First-principles data

- intermetallic RhNiAl₂ (space group Cmmm, #65): MACE-MPA-0 (machine-learned potential) second-order elastic constant C44 112.4 GPa, polycrystalline Poisson's ratio ν (Hill average) 0.318, polycrystalline P-wave velocity 6.452 km/s, polycrystalline transverse sound velocity 3.336 km/s, Debye temperature ΘD from the average sound velocity 474.2 K
- ScIn2AlN4 (space group R-3m): PET-OMAD-S (machine-learned potential) second-order elastic constant C44 94.99 GPa, polycrystalline Poisson's ratio ν (Hill average) 0.270, polycrystalline P-wave velocity 7.185 km/s, polycrystalline transverse sound velocity 4.034 km/s, Debye temperature ΘD from the average sound velocity 598.5 K
- Lu₄C₂SbAs (space group P6̄m2, #187): PET-OMat-S (machine-learned potential) second-order elastic constant C44 56.73 GPa, polycrystalline Poisson's ratio ν (Hill average) 0.262, polycrystalline P-wave velocity 4.055 km/s, polycrystalline transverse sound velocity 2.304 km/s, Debye temperature ΘD from the average sound velocity 282.4 K
- intermetallic YTi₃Al₈ (space group R3m, #160): MACE-MPA-0 (machine-learned potential) second-order elastic constant C44 72.53 GPa, polycrystalline Poisson's ratio ν (Hill average) 0.247, polycrystalline P-wave velocity 7.666 km/s, polycrystalline transverse sound velocity 4.445 km/s, Debye temperature ΘD from the average sound velocity 570.0 K
- ScSbSe (space group I4/mmm, #139): PBEsol second-order elastic constant C44 26.43 GPa, polycrystalline Poisson's ratio ν (Hill average) 0.292, polycrystalline P-wave velocity 4.563 km/s, polycrystalline transverse sound velocity 2.471 km/s, Debye temperature ΘD from the average sound velocity 291.3 K
- praseodymium gold silicide (PrAuSi) (space group P6₃mc, #186): PET-OMat-S (machine-learned potential) (remark: doubtful) second-order elastic constant C44 43.93 GPa, polycrystalline Poisson's ratio ν (Hill average) 0.295, polycrystalline P-wave velocity 4.017 km/s, polycrystalline transverse sound velocity 2.167 km/s, Debye temperature ΘD from the average sound velocity 253.9 K
- barium lead iodide (BaPbI) (space group R3̄m, #166): rev-vdW-DF2 second-order elastic constant C44 8.96 GPa, polycrystalline Poisson's ratio ν (Hill average) 0.303
- strontium cobalt copper oxide (SrCo₂CuO₄) (space group P4/mmm, #123): SevenNet-l3i5 (machine-learned potential) second-order elastic constant C44 13.27 GPa, highest phonon frequency at q = 0 for the cell used in the calculation 452.1 cm⁻¹, polycrystalline Poisson's ratio ν (Hill average) 0.348, polycrystalline P-wave velocity 4.626 km/s, polycrystalline transverse sound velocity 2.231 km/s, Debye temperature ΘD from the average sound velocity 310.5 K
- magnesium palladium oxide (MgPdO₃) (space group R3̄, #148): PET-OMat-S (machine-learned potential) second-order elastic constant C44 77.51 GPa, polycrystalline Poisson's ratio ν (Hill average) 0.294, polycrystalline P-wave velocity 6.762 km/s, polycrystalline transverse sound velocity 3.655 km/s, Debye temperature ΘD from the average sound velocity 548.6 K
- intermetallic Mg₂La₂Pd (space group I4/mmm, #139): PET-OMAD-S (machine-learned potential) second-order elastic constant C44 20.51 GPa, polycrystalline Poisson's ratio ν (Hill average) 0.364, polycrystalline P-wave velocity 3.335 km/s, polycrystalline transverse sound velocity 1.540 km/s, Debye temperature ΘD from the average sound velocity 173.7 K
- BeCdGeO₄ (space group I4̄, #82): MACE-MPA-0+D3(BJ) (machine-learned potential) second-order elastic constant C44 55.31 GPa, polycrystalline Poisson's ratio ν (Hill average) 0.289, polycrystalline P-wave velocity 5.608 km/s, polycrystalline transverse sound velocity 3.054 km/s, Debye temperature ΘD from the average sound velocity 440.1 K
- SrCu2GeP (space group I4mm): MACE-MPA-0 (machine-learned potential) second-order elastic constant C44 48.55 GPa, polycrystalline Poisson's ratio ν (Hill average) 0.262, polycrystalline P-wave velocity 4.569 km/s, polycrystalline transverse sound velocity 2.594 km/s, Debye temperature ΘD from the average sound velocity 328.7 K
- Ga₂Al₄P₃Sb₃ (space group P3m1, #156): PET-MAD-S 1.6 (machine-learned potential) second-order elastic constant C44 29.48 GPa, polycrystalline Poisson's ratio ν (Hill average) 0.266, empirically estimated Vickers hardness 5.157 GPa, polycrystalline P-wave velocity 5.212 km/s, polycrystalline transverse sound velocity 2.943 km/s, Debye temperature ΘD from the average sound velocity 334.4 K
- MgCdZn2Se4 (space group P-42m): PET-MAD-S 1.6+D3(BJ) (machine-learned potential) second-order elastic constant C44 29.67 GPa, polycrystalline Poisson's ratio ν (Hill average) 0.329, polycrystalline P-wave velocity 4.160 km/s, polycrystalline transverse sound velocity 2.099 km/s, Debye temperature ΘD from the average sound velocity 241.0 K
- intermetallic TaRhPt (space group P6₃/mmc, #194): PET-MAD-S 1.6 (machine-learned potential) second-order elastic constant C44 43.52 GPa, polycrystalline Poisson's ratio ν (Hill average) 0.360, polycrystalline P-wave velocity 4.506 km/s, polycrystalline transverse sound velocity 2.107 km/s, Debye temperature ΘD from the average sound velocity 282.6 K
- VIrMn (space group P63/mmc): SevenNet-0 (machine-learned potential) second-order elastic constant C44 25.61 GPa, polycrystalline Poisson's ratio ν (Hill average) 0.377, polycrystalline P-wave velocity 4.616 km/s, polycrystalline transverse sound velocity 2.050 km/s, Debye temperature ΘD from the average sound velocity 294.7 K
- intermetallic WMoRu₂ (space group I4/mmm, #139): PET-OMAD-S (machine-learned potential) second-order elastic constant C44 133.1 GPa, polycrystalline Poisson's ratio ν (Hill average) 0.344, polycrystalline P-wave velocity 5.648 km/s, polycrystalline transverse sound velocity 2.757 km/s, Debye temperature ΘD from the average sound velocity 378.7 K
- AcCuSO₆ (space group P312, #149): SevenNet-l3i5+D3(BJ) (machine-learned potential) second-order elastic constant C44 55.32 GPa, polycrystalline Poisson's ratio ν (Hill average) 0.361, polycrystalline P-wave velocity 5.474 km/s, polycrystalline transverse sound velocity 2.551 km/s, Debye temperature ΘD from the average sound velocity 375.1 K
- intermetallic Mg₂AuZn₃ (space group R3̄m, #166): PET-OMat-S (machine-learned potential) second-order elastic constant C44 35.09 GPa, polycrystalline Poisson's ratio ν (Hill average) 0.296, polycrystalline P-wave velocity 4.134 km/s, polycrystalline transverse sound velocity 2.227 km/s, Debye temperature ΘD from the average sound velocity 286.6 K
- hafnium palladium phosphide (HfPd₂P₂) (space group P3̄m1, #164): PET-OMat-S (machine-learned potential) second-order elastic constant C44 62.10 GPa, polycrystalline Poisson's ratio ν (Hill average) 0.330, polycrystalline P-wave velocity 4.997 km/s, polycrystalline transverse sound velocity 2.515 km/s, Debye temperature ΘD from the average sound velocity 329.6 K
- intermetallic Sr₄ZnIn (space group P4/mmm, #123): PET-MAD-S 1.6 (machine-learned potential) second-order elastic constant C44 13.38 GPa, polycrystalline Poisson's ratio ν (Hill average) 0.196, polycrystalline P-wave velocity 3.086 km/s, polycrystalline transverse sound velocity 1.899 km/s, Debye temperature ΘD from the average sound velocity 183.4 K
- Mg₄S₂SeTe (space group P4mm, #99): PET-MAD-S 1.6 (machine-learned potential) second-order elastic constant C44 38.07 GPa, polycrystalline Poisson's ratio ν (Hill average) 0.232, polycrystalline P-wave velocity 5.281 km/s, polycrystalline transverse sound velocity 3.120 km/s, Debye temperature ΘD from the average sound velocity 373.5 K
- Ga₂Al₂AsSb₃ (space group P3m1, #156): PET-MAD-S 1.6 (machine-learned potential) second-order elastic constant C44 25.29 GPa, polycrystalline Poisson's ratio ν (Hill average) 0.259, empirically estimated Vickers hardness 4.606 GPa, polycrystalline P-wave velocity 4.447 km/s, polycrystalline transverse sound velocity 2.536 km/s, Debye temperature ΘD from the average sound velocity 277.2 K
- CaAlSi (space group P4/nmm): PET-OMat-S (machine-learned potential) second-order elastic constant C44 29.90 GPa, polycrystalline Poisson's ratio ν (Hill average) 0.268, polycrystalline P-wave velocity 5.732 km/s, polycrystalline transverse sound velocity 3.227 km/s, Debye temperature ΘD from the average sound velocity 386.2 K